Calculated properties

- amorphous In-Ga-O with In:Ga = 1:1, O atom (bonded to 1 In and 2 Ga; 2.98 Å from the defect) at an O vacancy (charge 0; the missing O was bonded to 2 In and 1 Ga; nearest metals Ga at 1.6 Å, In at 2.0 Å, In at 2.3 Å, In at 3.6 Å and In at 3.7 Å): LAK on r2SCAN geometries (remark: such values missed their lab check; a learned potential made the glass) ¹⁷O quadrupole coupling C_Q (eQV_zz/h) 5.80 MHz
- non-crystalline In–Ga–Zn oxide with [In]:[Ga]:[Zn] = 2:1:3, O atom (bonded to 1 In, 1 Ga and 2 Zn; 3.27 Å from the defect) at an O vacancy holding one H (charge +1; as H on metal; the missing O was bonded to 1 In, 1 Ga and 2 Zn; nearest metals Zn at 1.8 Å, Zn at 1.9 Å, In at 2.2 Å, Ga at 2.3 Å and Zn at 3.4 Å): LAK on r2SCAN geometries (remark: such values missed their lab check; a learned potential made the glass) ¹⁷O quadrupole coupling C_Q (eQV_zz/h) 2.14 MHz
- amorphous In-Zn-O with In:Zn = 5:1, O atom (bonded to 3 In and 1 Zn; 3.71 Å from the defect) at an O vacancy (charge +2; the missing O was bonded to 1 In and 2 Zn; nearest metals Zn at 2.0 Å, Zn at 2.1 Å, In at 2.3 Å, Zn at 3.2 Å and In at 3.6 Å): LAK on r2SCAN geometries (remark: such values missed their lab check; a learned potential made the glass) ¹⁷O quadrupole coupling C_Q (eQV_zz/h) -2.31 MHz
- amorphous In-Zn-O with In:Zn = 1:2, O atom (bonded to 2 In and 2 Zn at 1.90 to 2.43 Å), non-defective cell, melt-quench realization 3: HSE06 on r2SCAN geometries (remark: such values missed their lab check; a learned potential made the glass) ¹⁷O quadrupole coupling C_Q (eQV_zz/h) -1.57 MHz
- amorphous Ga-Zn-O with Ga:Zn = 5:1, O atom (bonded to 2 Ga and 1 Zn; to 3 Ga and 1 Zn without the defect; 1.33 Å from the defect) at an O vacancy (charge +2; the missing O was bonded to 3 Ga and 1 Zn; nearest metals Ga at 1.9 Å, Ga at 2.3 Å, Zn at 2.5 Å, Ga at 2.8 Å and Ga at 3.0 Å): r²SCAN (remark: such values missed their lab check; a learned potential made the glass; includes a lasting rearrangement of the glass) ¹⁷O quadrupole coupling C_Q (eQV_zz/h) 4.89 MHz, quadrupolar asymmetry parameter ηQ 0.87
- amorphous In-Zn-O with In:Zn = 1:3, O atom (bonded to 2 In and 2 Zn at 1.89 to 2.43 Å), non-defective cell, melt-quench realization 7: r²SCAN (remark: such values missed their lab check; a learned potential made the glass) ¹⁷O quadrupole coupling C_Q (eQV_zz/h) 3.49 MHz, quadrupolar asymmetry parameter ηQ 0.52
- amorphous In-Ga oxide (In:Ga = 1:2), O atom (bonded to 2 In and 2 Ga at 2.00 to 2.36 Å), defect-free, quenched sample 8: r²SCAN (remark: such values missed their lab check; a learned potential made the glass) ¹⁷O quadrupole coupling C_Q (eQV_zz/h) -2.82 MHz, quadrupolar asymmetry parameter ηQ 0.35
- amorphous In2O3, O atom (bonded to 3 In; 1.61 Å from the defect) at interstitial H (charge +1; as a hydroxyl; nearest metals In at 2.5 Å, In at 2.6 Å, In at 2.7 Å, In at 2.8 Å and In at 2.9 Å): HSE06 on r2SCAN geometries (remark: such values missed their lab check; a learned potential made the glass) ¹⁷O quadrupole coupling C_Q (eQV_zz/h) 3.59 MHz